Formula, Symmetry, Method, Energy of a vacancy of O in a face [eV]
Zn2VO4, No. 74, r2SCAN+U, 4.60